Calculated properties

According to optB88-vdW//rev-vdW-DF2, the dissociation of adsorbed CHCHC into adsorbed CCHC and H on Rh(211) (remark: not checked against measurements) has a reaction energy (each species adsorbed separately) of 0.46 eV.

According to rev-vdW-DF2//r2SCAN+rVV10, the reaction CH3* + H* → CH2* + H2(g) (elimination from an adsorbed fragment; the group's H leaves with the other site's H, and its C atom bonds to that site) at an atom of a step's edge and a top atom bonded to it (C-CH3 and Si-H) on otherwise H-passivated 4H-SiC(0001) surface with bilayer-high steps (2.62 nm² cell) (remark: not checked against measurements) has a reaction energy (to the separated products) of 2.23 eV, a reaction energy (to the adsorbed products, before desorption) of 2.19 eV and a desorption energy of the gaseous product of 0.04 eV.

At the rev-vdW-DF2//r2SCAN+rVV10 level, the reaction WCl5 → WCl4* + Cl* (dissociative adsorption) on clean ruthenium (0001) surface (1.01 nm² cell) (remark: not checked against measurements; other bonds change too) shows a reaction energy (from the separated reactants to the product) of -5.40 eV.

According to rev-vdW-DF2, the dissociation of adsorbed SiF<sub>3</sub>I into adsorbed SiF<sub>3</sub> and I on the Co/Si-terminated CoSi(100) surface (remark: not checked against measurements) has a reaction energy (each species adsorbed separately) of -1.30 eV.

At the r2SCAN+rVV10 level, the reaction Mg-O + HF → Mg-F + H-O of one molecule with one Mg-O bond in amorphous MgSiO3 (at one 2.03 Å bond picked for a low transition state, with the attacked Mg bonded to 5 O, and the leaving O to 1 Si and 2 Mg at angles of 132° and 134° to the bond) (remark: this method missed its lab check on reaction energies; a learned potential made the glass; other bonds change too; the search is unsure in glasses with a metal; the molecule falls apart with no barrier; the attacked bond doesn't fully break) shows a reaction energy (from the free gas and the empty glass, negative if favourable) of -1.42 eV.

According to ωB97M-V//r2SCAN+rVV10 with a CCSD(T) cluster correction, the reaction Ge-H* + BuSH → Ge-SBu* + H2 (BuSH = butanethiol) on Ge(100)-(2×1):H with one H per dimer atom (1.28 nm² cell) (remark: not checked against measurements) has a reaction energy (from the separated reactants to the adsorbed products) of -0.76 eV, a reaction energy (from the separated reactants to the separated products) of -0.71 eV and a desorption energy of the gaseous product of 0.06 eV.

At the rev-vdW-DF2 level, the reaction CH3C(CH3)N* → CH3C(CH2)N* + H* on W(110) (remark: not checked against measurements) shows a reaction energy (each species adsorbed separately) of -0.70 eV.

According to rev-vdW-DF2, the reaction H2* → 2 H* on Al-terminated θ-CuAl2(001) precovered with 15.7 Al per nm² (1.46 nm² cell) (remark: not checked against measurements; a stray imaginary mode, so a lower structure may lie near) has a reaction energy (each species adsorbed separately) of -0.11 eV.

At the RPBE//rev-vdW-DF2 level, the transfer of an N,N'-diisopropylacetamidinato ligand from Al(iPr-amd)Cl2* to the Al/Ni-terminated NiAl(110) surface, leaving AlCl2* (iPr-amd: N,N'-diisopropylacetamidinate) (remark: this method puts whole depositions too far uphill) shows a reaction energy (each species adsorbed separately) of 0.15 eV.

According to optB88-vdW//rev-vdW-DF2, CH<sub>3</sub>CCH<sub>3</sub>* → CH<sub>3</sub>CCH<sub>2</sub>* + H* on the Si-terminated NiSi<sub>2</sub>(111) surface (remark: not checked against measurements) has a reaction energy (each species adsorbed separately) of -0.32 eV.

At the optB88-vdW//rev-vdW-DF2 level, the reaction SiH2N(C(CH3)(NCH3))(CH3)* → SiHN(C(CH3)(NCH3))(CH3)* + H* on Cu(111) (remark: not checked against measurements) shows a reaction energy (each species adsorbed separately) of 0.31 eV.

According to r2SCAN on r2SCAN+rVV10 geometries, the reaction Al-O + H2O → Al-OH + H-O of one molecule with one Al-O bond in Zr<sub>2</sub>Al<sub>2</sub>O<sub>7</sub> (amorphous) (at one 1.81 Å bond picked as typical, with the attacked Al bonded to 5 O, and the leaving O to 1 Al and 2 Zr at angles of 112° and 133° to the bond) (remark: the same calculation in r2SCAN+rVV10 missed its lab check on reaction energies; a learned potential made the glass; other bonds change too; the search is unsure in glasses with a metal; the attacked bond doesn't fully break) has a reaction energy (from the free gas and the empty glass, negative if favourable) of 0.93 eV.

At the r2SCAN+rVV10 level, the etch step *PtF4 + *F → PtF5(g) (the Pt is an adatom, and takes F from the terrace) on Pt(111) with 3.7×10¹⁴ F/cm² on its terrace (1.07 nm² cell) (remark: not checked against measurements; its electronic state is in doubt; other bonds change too; the open-shell product is less sure) shows a reaction energy (to the separated products) of 4.41 eV, a desorption energy of the gaseous product of 4.39 eV and a desorption energy of the gaseous product (from its lowest adsorbed form found) of 3.77 eV.

At the optB88-vdW//rev-vdW-DF2 level, the reaction CH3CH2CH2* → CH3CHCH2* + H* on Al-terminated γ-TiAl(110) (remark: not checked against measurements) shows a reaction energy (each species adsorbed separately) of 0.05 eV.

According to r2SCAN+rVV10, the reaction O-H* + HfCp2Me2 → O-Hf(C5H5)2Me* + CH4 (HfCp2Me2 = bis(cyclopentadienyl)dimethylhafnium) on hydroxylated m-ZrO<sub>2</sub>(-111) surface (4.5 bridging OH/nm²) (1.33 nm² cell) (remark: not checked against measurements) has a reaction energy (from the separated reactants to the adsorbed products) of -2.66 eV, a reaction energy (from the separated reactants to the separated products) of -2.59 eV and a desorption energy of the gaseous product of 0.07 eV.

At the ωB97M-V//r2SCAN+rVV10 level, the reaction Ru(tmm)(CO)3 → Ru(tmm)(CO)2* + CO (Ru(tmm)(CO)3 = tricarbonyl(trimethylenemethane)ruthenium) at a full inhibitor layer of 1,3-dimethylimidazol-2-ylidene (bound by IMe + H* → C5H9N2*; 0.7 per nm²) on methylated amorphous SiO2 (a model of SiOCH), with 2.8 Si-CH3 and 1.4 OH per nm² (1.45 nm² cell) (remark: not checked against measurements; one patch of a glass that a learned potential made; the slab may have a lower form) shows a reaction energy (from the separated reactants to the adsorbed products) of 0.49 eV and a reaction energy (from the separated reactants to the separated products) of 0.70 eV.